Compound & System & Method & Ionization potential (IP) [eV] \\
\hline
mercury(II) sulfate (HgSO4) & substitutional Au impurity at the Hg site (Au_Hg) in a sheet, 1/4 substitution & HSE06@PBE & 8.08 \\